DFT results

compound, space group, theory, result
ordered Ba0.5Ca0.5Se, P4/nmm, r2SCAN+rVV10, ab-plane hole mass 0.70 m_e; hole effective mass along c 1.9 m_e
Cu3RuS4, I-42m, DFT-r2SCAN, spectral width of the indefinite-permittivity range 0.00 eV; interband ε2 averaged over 800–2500 nm 27
Y2Zr2O7, C2/m, DFT-r2SCAN, stiffness matrix element C11 274 GPa; stiffness matrix element C12 99.8 GPa; stiffness matrix element C13 98.2 GPa; stiffness matrix element C22 118 GPa; stiffness matrix element C23 74.6 GPa; stiffness matrix element C33 165 GPa
Pd2SnSb, Pbcm, DFT-r2SCAN, unscreened free-electron (Drude) plasma energy 5.66 eV; smallest principal value of unscreened ħω_p 5.51 eV; lowest plasmon energy ħω_pl 14.67 eV; localised surface plasmon Q factor (−ε1/ε2) for 633 nm light 0.77; solar absorptance αs (opaque) 30 %; T_vis of a 10 nm film 29 %
BaRhPdSn2, P4/nmm, DFT-r2SCAN, absorptive part of the interband relative permittivity at 3 eV 5.6; absorptive part of the interband relative permittivity at 5 eV 6.5
Ba2SrSn2O7, I4/mmm, DFT-r2SCAN, average electron effective mass 0.38 m_e
ScWB3, Cmcm, DFT-r2SCAN, incompressibility 263 GPa
Y4CTeSe2, P2/m, DFT-r2SCAN, occupied Te 5p band center relative to the Fermi level -4.30 eV; Se 4p orbital occupancy per atom 4.7; occupied Se 4p band center relative to the Fermi level -4.28 eV
La7CoAu2, C2/c, DFT-r2SCAN, 5d-projected local density of states at the Fermi level per eV per lanthanum atom 1.01; 4f-projected local density of states at the Fermi level per eV per lanthanum atom 0.12; 3d-projected local density of states at the Fermi level per eV per cobalt atom 0.55; 5d-projected local density of states at the Fermi level per eV per gold atom 0.067
C14H20CoN8O8, P-1, r2SCAN+rVV10, spacing between the uppermost valence band and the next one of like spin 0.06 eV; energy separation between the spin-up and spin-down valence-band maxima 0.25 eV
BaCuZn2, R3m, DFT-r2SCAN, absorptive part of the interband relative permittivity at 3 eV 5.1; absorptive part of the interband relative permittivity at 5 eV 4.1
TbWN3, P21/m, DFT-r2SCAN, E_form -1.2 eV atom⁻¹